Task: estimate the HSE06 result for NaInS₂ [R3̄m].
Answer: calculated band gap 2.8 eV
Experiment gives it a band gap of 2.3 eV.